Simulation summary

tetragonal PbLi2GeS4(100) [No. 121], film thickness 6.5 Å by PET-OMat-S (machine-learned potential) => surface energy 0.3 J/m²
fcc lanthanum metal by PBEsol => density of states within about 0.4 eV of the Fermi level 1.641 states/eV per atom
In2Al2AsP2Sb [Pm] by PET-OMAD-S (machine-learned potential) => volume 25 Å³ per atom
trigonal GeSi2 [No. 164], substitutional Ga on the Si site (next to 1 Ge and 3 Si), in-plane biaxial strain of -1.2%, (0001) orientation (pseudocubic {111}), 1-in-36 substitution by r2SCAN+rVV10 => substitution energy 0.3 eV
Ge [P63/mmc], (0001) surface, 12.4 Å film by LDA (VWN) => density of states within about 0.2 eV of the Fermi level 0.467 states/eV per atom
MgZn4SSe4 [R3m], (11-20) surface, 8.0 Å film by r2SCAN => electron affinity 3.4 eV
cubic titanium monosilicide(110) [No. 225], film thickness 5.3 Å by PBEsol => mean distance to the nearest neighbour 2.479 Å, distance between the film's outermost nuclei 3.928 Å, shortest distance between two atoms 2.426 Å
rhombohedral silver tantalate [No. 167] by LDA => computed band gap 1.5 eV
monoclinic Sn2Si3C4Ge [No. 8], neutral antisite Ge on the Sn sublattice (next to 3 C and 1 Ge), supercell of 30 atoms by rSCAN => density of states within about 0.4 eV of the Fermi level 0.130 states/eV per atom
ilmenite-type magnesium metagermanate(11-20), film thickness 9.9 Å by LDA => ionization potential 7.1 eV
CeRuPO [P4/nmm], (100) surface, 8.0 Å film by PBE => net magnetic moment 0.1 μB per atom
Bi3SbSe3Te3, neutral Te vacancy (next to 3 Bi) in a sheet, supercell of 20 atoms by revPBE => computed widest gap near the Fermi level 0.422 eV, computed gap between filled and empty levels 0.188 eV
cubic CuY(110) [No. 221], film thickness 14.5 Å by PBE => work function 3.2 eV
rutile germanium(IV) oxide(001) [No. 136], film thickness 8.7 Å by LDA => electron affinity 6.7 eV
β-moly disilicide [No. 180], substitutional vanadium on the Mo site, 16.7% V doping by revPBE (remark: doubtful) => net spin moment of the cell 0.361 μB, largest spin moment on one atom 0.200 μB
orthorhombic Al4Cu2CoIr [No. 35] by PBEsol => lattice constant a 5.019 Å, lattice constant b 7.951 Å, lattice constant c 5.100 Å